DFT results

We ran r2SCAN on the (201) surface plane of Th2Pt2In (P4/mbm) (remark: on (201), nearest to Pt and Th) and found that its r²SCAN co-adsorption energy of adjacent CH4 fragments is 0.44 eV.
When TaBO4 (I41/a) is calculated with r2SCAN, the formation energy per atom is -2.72 eV atom⁻¹.
We ran HSE06 on BaLaMgAsO6 (P42/mmc) and found that its theoretical electronic band gap is 4.62 eV.
When KNa2BiTe3 (P213) is calculated with r2SCAN+rVV10, the formation energy per atom is -0.85 eV atom⁻¹.
We ran r2SCAN on CdTi5Nb6O26 (P2/m) and found that its magnetic moment is 0.00 Bohr magnetons per atom.
We ran PBEsol on CaCeAlGeO6 (R3) and found that its PBEsol energy gap between non-f states at the valency found in the Hubbard-I limit is 3.9 eV.
We ran r2SCAN on Cu3AsTe3Se (R3m) and found that its average volume per atom is 25.3 A^3/atom.
When the (110) surface plane of CuVO4 (C2/c) (on: cation) is calculated with r2SCAN+U, the cation-site H2O adsorption energy is -0.55 eV.